| formula | space group | case | method | remark | result | lab value |
|---|---|---|---|---|---|---|
| N5Nb2Ta2Ti | C2/m | (001) plane strained biaxially by -0.5% | SevenNet-l3i5 (machine-learned potential) | - | atomic volume 10.6 Å³ per atom | - |
| Ba2O6ScTa | Pmm2 | - | r²SCAN | - | unit-cell parameter a 4.104 Å; cell parameter along the b axis 8.323 Å; unit-cell edge length c 4.130 Å; crystallographic density Dx 7.023 g/cm³; average distance from each atom to its closest neighbor 2.160 Å; minimum distance from Ba to its nearest neighbors 2.796 Å | - |
| Ga2Al2As3Sb | Pm | - | GFN1-xTB (tight binding) | - | Debye temperature from elastic constants 269.3 K | - |
| Fe3Na2O8Ta | C2/m | - | PBE+U | - | magnetic moment 0.36 Bohr magnetons per atom | - |
| GeHfRh | P-62m | - | r²SCAN | - | atomic volume 16.3 Å³ per atom | - |
| CdCoF6Li | C2/c | - | PBE+U | - | formation energy from the elements -2.54 eV atom⁻¹ | - |
| 1T-hafnium disulphide | - | (0001) plane strained biaxially by +0.8% | GW (G0W0 from LDA) | - | calculated bandgap energy 1.87 eV | unstrained HfS2 (P-3m1): band gap = 1.96 eV (indirect) |
| hexagonal lanthanum(III) oxide | - | uniaxially strained by -1% along [0001] | GGA-PBE | - | unit-cell parameter a 3.947 Å; unit-cell edge length c 6.121 Å; crystallographic density Dx 6.550 g/cm³; average distance from each atom to its closest neighbor 2.444 Å; minimum distance from O to its nearest neighbors 2.371 Å; first-shell O bond distance (max.) 2.734 Å | unstrained La2O3 (hexagonal La2O3 type, P-3m1): a = 3.93, c = 6.12 Å (X-ray diffraction); unstrained La2O3 (hexagonal, P-3m1): density = 6.51 g/cm³ (X-ray) |
| CrO6V3 | R3 | - | GGA-PBE | - | formation energy from the elements -2.11 eV atom⁻¹ | - |
| CuH6Zr | R-3m | - | GGA-PBEsol | - | formation energy from the elements -0.05 eV atom⁻¹ | - |
| HfTi2O6 | I4/mmm | - | GGA-PBEsol | - | calculated bandgap energy 1.24 eV | - |
| Al2CoNi2Pt | P4mm | - | GGA-PBE | - | magnetic moment 0.24 Bohr magnetons per atom | - |
| CdFPSr | P4/nmm | cell parameters taken from BaCdPF | r²SCAN | - | calculated Eg (direct) 1.325 eV | - |
| ZrSn2S6 | - | sheet | optB86b-vdW | - | ionization potential 6.70 eV | - |
| HfO6Pb2Ti | P4mm | - | GGA-PBEsol | - | static εr 149.4 | - |
| CdHgSe2 | P-4m2 | (001) plane strained biaxially by -1% | WC | - | lowest optical phonon frequency at Γ (imaginary shown as negative) 23.95 cm^-1 | - |
| elemental iron (Fe) | Fm-3m | - | r²SCAN | doubtful | electronic DOS in a window of about ±0.2 eV centered on the Fermi energy 1.595 states/eV per atom; avg. Fermi velocity vF 3.763 10⁵ m/s | - |
| Al2LaO6Sc | P-3m1 | - | r²SCAN | - | me* 2.33 mₑ | - |
| Ag3Co | Pmm2 | - | PET-OMat-S (machine-learned potential) | - | atomic volume 16.3 Å³ per atom | - |
| Al3As4B | P-43m | - | GGA-PBE | doubtful | mean electronic dielectric constant ε∞ 10.97 | - |
| LiNa2Ni3O6 | P-1 | -4.5% (010) biaxial strain, out-of-plane dimension fixed | GGA-PBE | - | magnetic moment 0.25 Bohr magnetons per atom | - |
| Ba2O9Sn3Sr | P4/mmm | - | r²SCAN | - | formation energy from the elements -2.46 eV atom⁻¹ | - |
| aluminium nitride (AlN) | - | uniaxially strained by -0.8% along [11-20] | r2SCAN+D3(BJ) | - | directionally averaged hole effective mass (harmonic mean) 0.684 mₑ | - |
| AgAs2CuLi4 | R3m | - | GGA-PBE | - | atomic volume 14.7 Å³ per atom | - |